First-principles data

r2SCAN+rVV10 run on 5-layer stack of MoS2 in AbA CaC AbA BaB AcA stacking, site order: bottom to top, uppercase = anion (remark: not checked against measurements) finished: mean electrostatic potential at layer 5's atoms minus layer 4's (from the bottom) = -61.7 mV, electron transfer upward from layer 4 to layer 5 = 1.79 ×10¹² cm⁻²
r2SCAN+rVV10 run on a 5-layer stack of WS2 in AbA CaC AbA BaB AcA stacking, sites lettered from the bottom, anions in capitals (remark: not checked against measurements) finished: mean electrostatic potential at layer 5's atoms minus layer 4's (from the bottom) = -60.4 mV, electron transfer upward from layer 4 to layer 5 = 1.70 ×10¹² cm⁻²